Formula & Symmetry & System & Functional & Remark & Work function Φ [eV] \\
\hline
(111)-oriented Sn2Ca6O surface & Fm-3m & t_film = 22.5 Å & revTPSS & - & 3.3 \\
(110)-oriented Ni5Pt4Mn surface & P4/m & t_film = 8.4 Å & DFT-r2SCAN & - & 4.7 \\
(010)-oriented Al2Ca3Ge4 surface & C2/m & t_film = 4.1 Å & DFT-r2SCAN & - & 3.6 \\
(110)-oriented PtTa2 surface & I4/mmm & t_film = 9.9 Å & DFT-PBEsol & - & 4.4 \\
(11-20)-oriented Al3Co surface & P-3m1 & t_film = 8.4 Å & DFT-HSE06 & doubtful & 3.9 \\
Cd4HgO5 & C2/m & (100) surface, 14.4 Å film & DFT (LDA) & doubtful & 5.1 \\
(001)-oriented Al4FeSc2Ge2 surface & I4/mmm & t_film = 9.4 Å & DFT-r2SCAN & - & 3.3 \\
UAsS & I4/mmm & (100) surface, 5.7 Å film & DFT-PBEsol & - & 4.2 \\
AlAu2 & - & thin film exposing the (110) face, ≈8 Å thick, Al → Ga substitution at the outermost Al sites & DFT-r2SCAN & - & 4.7 \\
(101)-oriented Sn2Ni4Ca surface & I4/mcm & t_film = 5.4 Å & DFT-PBEsol & - & 3.9 \\
(100)-oriented In2Ti5Sb surface & I4/mmm & t_film = 10.4 Å & WC & - & 3.8 \\
(11-20)-oriented Al2PtCa surface & R3m & t_film = 6.5 Å & DFT (LDA) & - & 3.7 \\
PbYbLi & - & thin film exposing the (11-20) face, ≈10 Å thick, Li → Na substitution at the outermost Li sites & HISS & - & 3.1 \\
PuCl3 & P63/m & (0001) surface, 8.3 Å film & DFT-r2SCAN & doubtful & 5.5 \\
MgLa3Pt2AuIn2 & Amm2 & (010) surface, 13.2 Å film & EV93 & - & 2.3 \\
Ta8Co & I4/mmm & (110) surface, 13.5 Å film & N12 & - & 4.5 \\
(100)-oriented In3YMg2 surface & Cmmm & t_film = 9.0 Å & MS0 & - & 3.8 \\
(110)-oriented Bi4Sc5Te surface & I4/m & t_film = 13.2 Å & HISS & - & 3.7 \\
(311)-oriented WTa surface & Fd-3m & t_film = 5.8 Å & DFT-r2SCAN & - & 4.0 \\
(100)-oriented InPtMg surface & I4mm & t_film = 12.1 Å & BEEF-vdW & - & 4.2 \\
(010)-oriented Cu2NiTi surface & P21/m & t_film = 7.5 Å & DFT-r2SCAN & - & 4.1 \\
(11-20)-oriented CuAg3 surface & P-6m2 & t_film = 5.6 Å & DFT (LDA) & - & 4.7 \\
(100)-oriented PdRh8 surface & I4/mmm & t_film = 8.0 Å & DFT-r2SCAN & - & 4.4 \\
CoCu2 & I4/mmm & (001) surface, 22.0 Å film & DFT-r2SCAN & - & 4.6 \\